First-principles data

We ran r2SCAN shifted to the HSE06 gap on TlNdAg2S3 (Pnma) (remark: 4f levels left out) and found that its computed onset above band gap is 0.02 eV, its onset of direct absorption at 10 per μm is 3.11 eV, its direct absorption at 589 nm is 0.00 per μm and its efficiency of an ideal solar cell 0.5 μm thick by direct absorption is 14.7 %. When Ba₄LaIr₃O₁₂ (C2/m, #12) is calculated with r2SCAN shifted to the HSE06 gap, the computed onset above band gap is 0.03 eV, the onset of direct absorption at 10 per μm is 1.35 eV, the direct absorption at 589 nm is 8.2 per μm and the efficiency of an ideal solar cell 0.5 μm thick by direct absorption is 32.7 %. We ran r2SCAN shifted to the HSE06 gap + SOC on KPbSb (P63mc) and found that its computed onset above band gap is 0.01 eV, its onset of direct absorption at 10 per μm is 1.24 eV, its direct absorption at 589 nm is 28 per μm and its efficiency of an ideal solar cell 0.5 μm thick by direct absorption is 6.6 %. We ran r2SCAN+rVV10 shifted to the HSE06 gap on K₂SrNpCl₈ (P2/m, #10) and found that its computed onset above band gap is 0.29 eV, its onset of direct absorption at 10 per μm is 4.69 eV, its direct absorption at 589 nm is 0.00 per μm and its efficiency of an ideal solar cell 0.5 μm thick by direct absorption is 8.5 %.